DFT results

compound, system, method, remark, electronic reaction energy [eV], reaction free energy with each gas at 1 bar (200 °C) [eV], reaction free energy with each gas at 1 bar (300 °C) [eV], reaction free energy with each gas at 1 bar (400 °C) [eV]
reaction ZrCl4(g) + 5 [Al(CH3)2Cl]2(g) → ZrAl3(s) + 7 Al(CH3)Cl2(g) + 13 CH3(g), -, r2SCAN+rVV10//rev-vdW-DF2, "this method missed its lab check, putting depositions too far uphill", 28.28, 16.81, 14.74, 12.69
WOCl4 + H2 reaction WOCl4(g) + 2 H2(g) → W(s) + 1/2 O2(g) + 4 HCl(g), -, optB88-vdW//rev-vdW-DF2, "this method missed its lab check, putting depositions too far uphill", 4.10, 3.01, 2.79, 2.57
reaction Co(iPr-amd)2(g) + 4 SiH2I2(g) → CoSi2(s) + 2 SiI4(g) + 4 CH3CCH(g) + 2 CH3CN(g) + 10 H2(g) + N2(g), "iPr-amd: N,N'-diisopropylacetamidinate", RPBE//rev-vdW-DF2, "this method missed its lab check, putting depositions too far uphill", 9.02, -2.29, -4.22, -6.17
reaction Ru(PhEt)(chd)(g) + 7 N2H4(g) → Ru(s) + 14 HCN(g) + 16 H2(g), "PhEt: ethylbenzene, chd: 1,3-cyclohexadiene", RPBE//rev-vdW-DF2, "this method missed its lab check, putting depositions too far uphill", 13.85, -5.51, -8.62, -11.78
reaction 1/3 [CuCl]3(g) + 1/2 H2O(g) → Cu(s) + 1/4 O2(g) + HCl(g), -, optB88-vdW//rev-vdW-DF2, "this method missed its lab check, putting depositions too far uphill", 1.02, 0.74, 0.70, 0.66
the reaction NiCl2(g) + H2O(g) → Ni(s) + 1/2 O2(g) + 2 HCl(g), -, RPBE//rev-vdW-DF2, "this method missed its lab check, putting depositions too far uphill", 1.40, 1.10, 1.08, 1.05
reaction Co(CH2CHCH2)(CO)3(g) + 1/2 CH3CH(CH3)OH(g) → Co(s) + 1/2 CH3C(CH3)O(g) + 3/2 CH2CCH2(g) + 3/2 CO2(g), -, r2SCAN+rVV10//rev-vdW-DF2, "this method missed its lab check, putting depositions too far uphill", 1.29, -0.17, -0.44, -0.71
reaction ZrCp2Cl2(g) + 2 SiCl4(g) + 10 H2(g) → ZrSi2(s) + 5 C2H4(g) + 10 HCl(g), -, r2SCAN+rVV10//rev-vdW-DF2, "this method missed its lab check, putting depositions too far uphill", 9.69, 7.81, 7.29, 6.79